Crystal & Symmetry & System & Functional & Remark & Result \\
\hline
beta-gallia & C2/m, No. 12 & nearest-neighbor C$_{\mathrm{O}}$–H$_{\mathrm{i}}$ pair, O site in a shell of 3 Ga, mean radius 1.91 Å, charge states +3 and +2 with net moments of 0 μB and 1 μB respectively, the +3 state being metastable & DD-r2SCAN & it has rearranged away from the named sites; one charge is never the lowest (negative U); such values missed their lab check & vertical emission energy for radiative capture of an electron by the defect in charge state +3 1.43 eV; vertical photoionization energy for electron emission from charge state +2 4.72 eV \\
4H-SiC & P63mc & vacancy of Si next to interstitial F, on the hexagonal site of Si, net spin 0 μB at charge +1 and 1 μB at charge 0 & HSE & the same atoms are lower as another defect; the spin is unsure; such energies were too low in their lab check & vertical emission energy for radiative capture of an electron by the defect in charge state +1 2.48 eV; vertical valence-band-to-defect transition energy, initial charge +1 0.66 eV \\
monoclinic ZrO2 & P21/c & Pt on Zr's site, net spin 0 μB at charge 0 and 1 μB at charge -1 & HISS & one charge is never the lowest (negative U); the host also self-traps holes; such values missed their lab check & vertical emission energy for radiative hole capture at charge state -1 2.15 eV; vertical valence-band-to-defect transition energy, initial charge 0 5.42 eV \\
ordered Hf$_{0.5}$Zr$_{0.5}$O$_{2}$ & Pc, No. 7 & point defect N$_{\mathrm{i}}$, μ$_{tot}$(q = +2) = 1 μB, μ$_{tot}$(q = +1) = 0 μB, q = +1 in a metastable atomic configuration & r²SCAN & such energies were too low in their lab check & vertical emission energy for radiative capture of an electron by the defect in charge state +2 2.07 eV \\
monoclinic HfO2 & P21/c & Lu on Hf's site next to Lu on Hf's site, net spin 1 μB at charge -1 and 0 μB at charge -2, in a metastable form at charge -1 & r²SCAN & one charge is never the lowest (negative U); the pair isn't bound at some charges; such energies were too low in their lab check & vertical emission energy for radiative capture of an electron by the defect in charge state -1 3.98 eV \\
zircon-type hafnium orthosilicate & - & point defect Bi$_{\mathrm{Hf}}$, M$_{tot}$ = 0 μ_B at q = +1, M$_{tot}$ = 1 μ_B at q = 0 & HISS & such values missed their lab check & vertical emission energy for radiative capture of an electron by the defect in charge state +1 4.50 eV; vertical photoionization energy for electron emission from charge state 0 6.89 eV; vertical emission energy for radiative hole capture at charge state 0 1.32 eV; vertical valence-band-to-defect transition energy, initial charge +1 3.71 eV \\
anatase titania & - & point defect Fe$_{\mathrm{Ti}}$, M$_{tot}$ = 4 μ_B at q = 0, M$_{tot}$ = 5 μ_B at q = -1 & HSE & such energies were too low in their lab check & vertical emission energy for radiative capture of an electron by the defect in charge state 0 1.34 eV; vertical photoionization energy for electron emission from charge state -1 3.66 eV \\
wurtzite gallium(III) nitride & - & nearest-neighbor Li$_{\mathrm{Ga}}$–Mg$_{\mathrm{Ga}}$ pair, M$_{tot}$ = 1 μ_B at q = -2, M$_{tot}$ = 0 μ_B at q = -3 & DD-r2SCAN & the pair isn't bound at some charges; such values missed their lab check & vertical emission energy for radiative capture of an electron by the defect in charge state -2 0.61 eV; vertical photoionization energy for electron emission from charge state -3 2.14 eV; vertical emission energy for radiative hole capture at charge state -3 1.55 eV; vertical valence-band-to-defect transition energy, initial charge -2 3.08 eV \\
BN & F-43m & Cr on B's site, net spin 2 μB at charge +1 and 3 μB at charge 0 & HSE & such energies were too low in their lab check & vertical emission energy for radiative capture of an electron by the defect in charge state +1 2.36 eV; vertical photoionization energy for electron emission from charge state 0 3.65 eV; vertical emission energy for radiative hole capture at charge state 0 2.14 eV; vertical valence-band-to-defect transition energy, initial charge +1 3.43 eV \\
zincblende gallium(III) phosphide & F-43m, No. 216 & point defect Ti$_{\mathrm{Ga}}$, M$_{tot}$ = 1 μ_B at q = 0, M$_{tot}$ = 2 μ_B at q = -1 & r²SCAN & such energies were too low in their lab check & vertical emission energy for radiative capture of an electron by the defect in charge state 0 0.50 eV; vertical photoionization energy for electron emission from charge state -1 0.66 eV; vertical emission energy for radiative hole capture at charge state -1 1.19 eV; vertical valence-band-to-defect transition energy, initial charge 0 1.35 eV \\
indium gallium zinc oxide & P2/m, No. 10 & nearest-neighbor Li$_{\mathrm{Zn}}$–F$_{\mathrm{i}}$ pair, cation-ordered cell, M = 1 μB at charge -1, M = 0 μB at charge -2 & DD-r2SCAN & the pair isn't bound at some charges; such values missed their lab check & vertical emission energy for radiative capture of an electron by the defect in charge state -1 0.32 eV; vertical photoionization energy for electron emission from charge state -2 3.18 eV; vertical emission energy for radiative hole capture at charge state -2 0.90 eV; vertical valence-band-to-defect transition energy, initial charge -1 3.76 eV \\
A-lanthanum(III) oxide & - & point defect Sn$_{\mathrm{La}}$, μ$_{tot}$(q = +1) = 0 μB, μ$_{tot}$(q = 0) = 1 μB, q = +1 in a metastable atomic configuration & HSE & one charge is never the lowest (negative U); the host also self-traps holes; such energies were too low in their lab check & vertical emission energy for radiative hole capture at charge state 0 1.53 eV; vertical valence-band-to-defect transition energy, initial charge +1 4.31 eV \\
zinc-blende SiGe & F-43m & vacancy of Si next to interstitial O, an ordered alloy, net spin 0 μB at charge 0 and 1 μB at charge -1 & DD-r2SCAN & the same atoms are lower as another defect; such values missed their lab check & vertical emission energy for radiative capture of an electron by the defect in charge state 0 0.53 eV; vertical photoionization energy for electron emission from charge state -1 0.74 eV; vertical emission energy for radiative hole capture at charge state -1 0.36 eV; vertical valence-band-to-defect transition energy, initial charge 0 0.57 eV \\
diamond cubic elemental silicon & - & nearest-neighbor Au$_{\mathrm{Si}}$–Ge$_{\mathrm{Si}}$ pair, M$_{tot}$ = 2 μ_B at q = +1, M$_{tot}$ = 3 μ_B at q = 0 & DD-r2SCAN & the spin is unsure; such values missed their lab check & vertical emission energy for radiative capture of an electron by the defect in charge state +1 0.84 eV; vertical photoionization energy for electron emission from charge state 0 1.01 eV; vertical emission energy for radiative hole capture at charge state 0 0.14 eV; vertical valence-band-to-defect transition energy, initial charge +1 0.31 eV \\
alpha-quartz silicon dioxide & P3$_{2}$21, No. 154 & nearest-neighbor P$_{\mathrm{Si}}$–O$_{\mathrm{i}}$ pair, μ$_{tot}$(q = 0) = 1 μB, μ$_{tot}$(q = -1) = 0 μB, q = 0 in a metastable atomic configuration & DD-r2SCAN & such values missed their lab check & vertical emission energy for radiative capture of an electron by the defect in charge state 0 3.67 eV; vertical photoionization energy for electron emission from charge state -1 8.26 eV; vertical emission energy for radiative hole capture at charge state -1 2.32 eV; vertical valence-band-to-defect transition energy, initial charge 0 6.91 eV \\
rutile stannic oxide & P4$_{2}$/mnm, No. 136 & point defect Os$_{\mathrm{Sn}}$, M$_{tot}$ = 3 μ_B at q = +1, M$_{tot}$ = 2 μ_B at q = 0 & DD-r2SCAN & such values missed their lab check & vertical emission energy for radiative capture of an electron by the defect in charge state +1 0.56 eV; vertical photoionization energy for electron emission from charge state 0 2.03 eV; vertical emission energy for radiative hole capture at charge state 0 1.96 eV; vertical valence-band-to-defect transition energy, initial charge +1 3.43 eV \\